At the r2SCAN+rVV10 level, a gain peak (mostly the Si-H stretch of SiH bonded to three Si) in the infrared difference spectrum (after less before, reacting groups only, field normal to the surface, 20 cm-1 line width) of the step Si-H* + MoO2Cl2 → Si-MoO2Cl* + HCl on H-terminated Si(111) (one H per surface Si atom) (in-plane cell area of 1.2 nm²) (remark: not checked against measurements; this method's intensities are noisy on Si and Ge, and weak ones by twofold or more; the product may have lower forms) shows an infrared intensity gained (per cell, as that of one line of the same height) of 11 km/mol.